Calculated properties

ωB97M-V without VV10//ωB97X-D3(BJ) predicts that gaseous SiMe2(OSiMe3) (name: dimethyl(trimethylsiloxo)silicon) has a μ_tot of 0.77 D.
r2SCAN-D4//ωB97X-D3(BJ) predicts that an intermediate of the gas-phase ligand exchange MoOF4 + AlCl3 → MoOClF3 + AlCl2F (singlet, with both the old and the new bonds) (remark: not checked against measurements) has a H_rel (298 K, separated reactants as zero) of -105.1 kJ/mol.
DFT-PBEsol gives the band of the rock of AsH2 bonded to Ge (one mode per cell) at the reacting site after the step AsH3(g) → AsH2* + H* (at the two atoms of one dimer (bare Ge and bare Ge)) on otherwise H-covered Si(001)-2×1 (2.4 nm² cell) (remark: not checked against measurements; the product may have lower forms; rough, from few k-points) an in-plane infrared intensity Ix + Iy per cell of 59 km/mol.
ωB97M-V//ωB97X-D3(BJ) predicts that H-atom loss on electron ionization of gaseous ZrHF3 (products: ZrF3⁺ + H + 2 e⁻) (remark: not checked against measurements) has a thermochemical threshold at 0 K of 11.04 eV.
HSE06 ΔSCF on r2SCAN+rVV10 geometries gives a C atom (bonded to 2 H and 2 C; C-C 1.52 to 1.53 Å) of intact adsorbed butanal on amorphous Al2O3 surface with OH at an areal density of 7.2 nm⁻² (coverage 0.90 per nm²) (remark: not checked against measurements; one small patch, and a learned potential made the glass; the surface is metastable, as it has a lower form) a core-level C 1s binding-energy shift (relative to C bonded to 2 H and 2 C in gaseous butanal, 1.52 and 1.52 Å from its heavy neighbours) of 0.27 eV.
harmonic transition-state theory on RPBE//rev-vdW-DF2 gives the reaction Ru(EtCp)2* → Ru(cyclo[C(CHCH3)CHCHCHCH])(EtCp)* + H* on Ru(0001) precovered with 3.8 NH per nm² (1.59 nm² cell) (remark: any barrier to entering the layer is left out; may be too fast, as any rise to the separated fragments isn't counted) a log10(reaction probability per collision from the gas) at 300 °C, site blocking by the layer ignored of -21.8.
ωB97M(2)//PBE0-D3(BJ) predicts that the gas-phase reaction [InBr3]2 → 2 InBr3 has a reaction enthalpy for dissociation at 298 K of 114.1 kJ/mol.
a collision-limit estimate on ωB97M-V//PBE0-D3(BJ) with Lindemann falloff predicts that the gas-phase reaction Al(C2H5)Cl2 → Al(C2H5)Cl + Cl (remark: not checked against measurements) has a log10 of the upper-bound first-order rate constant (s⁻¹) at 300 °C under 100 Pa of N2 of -28.7.
DFT-HSE06 gives O_i near the a-HfO2/a-InGaZn4O7 interface (4.3 Å into the amorphous HfO2 from interface 1, bonded to 2 Hf + 1 O at charge +2, bonded to 3 Hf at charge -2) (remark: one site in one model) a net spin magnetic moment in charge state +1 of 1 μB, a shortest bond length of the O atom, to O, charge state +1 of 1.295 Å, an IAO partial charge on O (charge state +1) of -0.18 e and a max. Hirshfeld spin per atom (O, q = +1) of 0.50 μB.
ωB97M-V/SMD//B3LYP-D4 predicts that the first intermediate in the aqueous cleavage of the Si-O bond of Si(OH)3-OSiF3 (a cluster model of SiO2) by water (3 further explicit waters, in pure water, associative path; at this point: adduct) has a Si–O(leaving group) Wiberg bond index of 0.52, an IAO charge on the central Si atom of 1.89 e and a partial charge on the leaving oxygen from intrinsic atomic orbital analysis of -1.04 e.
r2SCAN with HSE06 band edges + a polaron self-interaction correction predicts that Ta on Li's site in ferroelectric LiNbO3 [R3c] (remark: a charge may not be stable; such peaks were too low in GaN) has a luminescence band maximum for radiative capture of a hole by the defect with charge +3 of 3.27 eV.
RPBE predicts that an adsorbed Ag monomer on the clean (001) surface of beta-Mo2N (remark: the same calculation in r2SCAN+rVV10 missed its lab check on metal adatoms) has an Eb of the adatom relative to the free atom (negative = bound) of -1.963 eV.
detailed balance with unit sticking on r2SCAN+rVV10//rev-vdW-DF2 predicts that SiH2I2 adsorbed on Ni/Si-terminated NiSi(111) (remark: the same calculation in rev-vdW-DF2 missed its lab check on binding energies; some starts fell apart, so it may be short-lived) has a log10(k_des/s⁻¹) at 200 °C of 9.6, a log10(k_des/s⁻¹) at 300 °C of 10.7 and a log10(k_des/s⁻¹) at 400 °C of 11.5.
HSE06 (relaxed in HSE06) predicts that hydrogen interstitial defect in amorphous In-Ga-Zn oxide of metal composition In:Ga:Zn = 1:1:4 (156-atom sample no. 2) (remark: a learned potential made the glass; the activation energy is too high, to judge by measurements) has an effective long-range hopping barrier with the deepest site as energy zero, charge +1 of 1.46 eV.
DFT-HSE06 gives one N atom replacing one O atom in amorphous In-Zn oxide (In:Zn atomic ratio 2:1) (at an O site originally bonded to In at 2.13 Å, In at 2.17 Å, In at 2.18 Å, In at 2.24 Å) (remark: a learned potential made the glass; not checked against measurements, and a related check on crystals missed; a single hole may be bound too weakly; one site in one model) a correlation energy U of -0.53 eV.
PBEsol on r2SCAN geometries predicts that the γ-line for a rigid shift of 1/2[1-10] on the (111) plane of ZnTe [F-43m] (in the shuffle set, with 2×10²⁰ free electrons per cm³) (remark: not checked against measurements) has an unstable stacking energy, atoms relaxed laterally as well as along the fault normal of 581 mJ/m².
r2SCAN ΔSCF on HSE06 geometries predicts that a Si atom (bonded to 3 Si at 2.32 to 2.34 Å and 1 As at 2.38 Å; bonded to the added As; 2.0 Å into the Si from the Si/SiO2 interface at the channel's upper face) at a Si dangling bond (backed by two Si and one O) with As in place of the Si (charge 0; 0.5 Å into the Si from the Si/SiO2 interface at the channel's upper face) in a stack of film of HfO2 on SiO2-covered Si(001) (remark: atoms' shifts narrowly missed their lab check; one small model of the interface; the frozen core made Si's shifts 12% too large in test molecules) has a Si 2p core-level shift relative to the same atom in the defect-free structure of 0.28 eV.
r2SCAN with HSE06 band edges predicts that a substitutional As impurity at the Si site in zinc-blende GeSi (with the pure elements as reservoirs) (remark: not checked against measurements) has a defect formation enthalpy with the Fermi energy at midgap of 0.34 eV and a lowest-formation-energy charge state at midgap of 1 e.
B2GP-PLYP-D3(BJ)//ωB97X-D3(BJ) predicts that the removal of one hydrogen atom from an isolated Ru(O)H molecule to leave RuO (remark: not checked against measurements) has a bond dissociation energy (BDE) at 0 K of 2.68 eV.
HSE06 on r2SCAN geometries gives an O atom (bonded to 2 In, 1 Ga and 1 Zn; 3.10 Å from the defect) at interstitial H (charge -1; as H on metal; nearest metals In at 1.8 Å, In at 2.0 Å, Ga at 3.0 Å, Ga at 3.0 Å and In at 3.1 Å) in amorphous InGaZnO4 (remark: such values missed their lab check; a learned potential made the glass; usually not the lowest form at this charge; includes a lasting rearrangement of the glass) a NQCC C_Q for ¹⁷O of -2.35 MHz.
DFT-r2SCAN predicts that BaPdAs [P-6m2] (r2SCAN structure) (remark: without dispersion, so weakly bound layers or chains may lie too far apart) has a ballistic conductance per unit area across the (0001) plane of 0.118 ×10¹⁵ S/m², a ballistic conductance per unit area across the (10-10) plane of 0.500 ×10¹⁵ S/m², a ballistic conductance per unit area across the (11-20) plane of 0.508 ×10¹⁵ S/m² and a ballistic conductance per unit area across the (10-11) plane of 0.406 ×10¹⁵ S/m².
LC-ωPBE-D3(BJ)/SMD//B3LYP-D4 with no outer waters predicts that the aqueous conversion of [Sb(C4H4O6)(OH)(H2O)] (seesaw, singlet, ligand bound by 1 alcohol O and 1 carboxyl O, protonated at alcohol O and carboxyl O) to [Sb(C4H4O6)(OH)] (trigonal pyramidal, singlet, ligand bound by 1 alcohol O and 1 carboxyl O, protonated at alcohol O and carboxyl O) (balanced by liquid water; ligand, in any protonation state: L-tartrate) (remark: not checked against measurements) has a ΔG°(25 °C) of -3.7 kJ/mol.
PBEsol ΔSCF on HSE06 geometries predicts that an O atom (bonded to 1 H at 0.96 Å and 2 Al at 1.89 to 1.99 Å; bonded to the added H; 2.6 Å into the amorphous Al2O3 from the interface) at interstitial H (charge +1; 1.9 Å into the amorphous Al2O3 from the interface) in a stack of amorphous HfO2 on amorphous Al2O3 (remark: atoms' shifts narrowly missed their lab check; one small model of the interface) has an O 1s core-level shift relative to the same atom in the defect-free structure of 2.52 eV, an initial-state term of ΔEB(O 1s) relative to the same atom in the defect-free model of 2.16 eV and a final-state component of the O 1s CLS vs. the same atom in the defect-free cell of 0.36 eV.
DFT-PBEsol gives (In, Ta)-codoped t-ZrO2 (P42/nmc) with dopants on 12.5% and 12.5% of cation sites, respectively (stress-free, one quasi-random Zr24In4Ta4O64 cell) (remark: the same calculation in r2SCAN+rVV10 missed its lab check) an εr^S (static, mean) of 58.8, a smallest principal component of the clamped static dielectric tensor of 20.3, an intermediate principal clamped static permittivity ε^S of 65.6 and a largest principal low-frequency dielectric constant, clamped (fixed strain) of 90.5.
ωB97M-V//ωB97X-D3(BJ) predicts that the gas-phase dissociative ionization e⁻ + aniline → C6H6N⁺ (SMILES [NH]c1ccccc1) + H + 2 e⁻ has a thermochemical threshold at 0 K of 11.85 eV.
optB88-vdW//rev-vdW-DF2 gives *Rh(CH2CHCH2)3 → *Rh(CH2CHCH2)2(CH2CHCH) + *H on CH2CHCH2*-precovered Rh(111), 3.2 CH2CHCH2* nm⁻² (1.57 nm² cell) (remark: the same calculation in rev-vdW-DF2 missed its lab check on clean surfaces' barriers) an Ea from the adsorbed reactant of 1.16 eV and a transition-state energy relative to the gas-phase reactant of 0.55 eV.
RPA+rSE@PBEsol//r2SCAN+rVV10 gives HfCl4 adsorbed on α-cristobalite SiO2(101) with 4.9 F per nm² (coverage 0.61 per nm², intact) (remark: not checked against measurements) an adsorption energy, negative when adsorption is favourable of -0.42 eV.
PBE0-D3(BJ) predicts that gaseous Si(NC4H8)(OMe)3 (NC4H8: pyrrolidino) has a molecular dipole of 1.23 D, a HOMO level of -6.19 eV, a calculated E_gap (HOMO-LUMO) of 5.98 eV, an E_ZPE of 654.0 kJ/mol, an absolute entropy at 298 K (standard state) of 533 J/(mol K) and a harmonic frequency of the strongest IR band of 1154 cm⁻¹.
ωB97X-D3(BJ) predicts that gaseous FeO2 (name: iron dioxide) (remark: a ground state's spin is unsure) has a harmonic wavenumber of normal mode 1 of 3 in order of increasing frequency of 302 cm⁻¹, a harmonic wavenumber of normal mode 2 of 3 in order of increasing frequency of 977 cm⁻¹ and a harmonic wavenumber of normal mode 3 of 3 in order of increasing frequency of 999 cm⁻¹.
binary-encounter-Bethe (BEB) theory on Hartree-Fock orbitals with an ωB97M-V threshold predicts that gaseous InHF (name: fluorohydridoindium) (remark: not checked against measurements) has an electron-impact TICS at 70 eV of 5.18 Å², an electron-impact TICS at 100 eV of 5.28 Å², an electron-impact TICS at 200 eV of 4.61 Å², an electron-impact TICS at 500 eV of 3.00 Å² and an electron-impact TICS at 1000 eV of 1.91 Å².
DFT-r2SCAN gives vacant O site in amorphous In–Ga–Zn oxide (In:Ga:Zn = 4:1:1) (174-atom sample no. 4) (remark: a learned potential made the glass; not checked against measurements; the RPA puts such levels lower in energy; corrected for the glass's own relaxation) a (+2/0) charge transition level below the conduction band minimum, between the most stable site of each charge state of -0.84 eV.
PBEsol + non-self-consistent spin-orbit coupling on rescaled r2SCAN geometries predicts that a free-standing (112) slab, 0.66 nm thick, of NbP [I41md] (6 atomic layers, unlike faces with the top one Nb-terminated, 300 K, current along [11-1]) (remark: not checked against measurements; functionals differ widely on its moments) has a ballistic-limit G/W (chemical potential shift Δμ = -0.2 eV) of 3.14 G₀/nm, a ballistic-limit G/W (chemical potential shift Δμ = -0.1 eV) of 3.79 G₀/nm, a ballistic-limit G/W (chemical potential shift Δμ = +0.1 eV) of 2.82 G₀/nm and a ballistic-limit G/W (chemical potential shift Δμ = +0.2 eV) of 2.98 G₀/nm.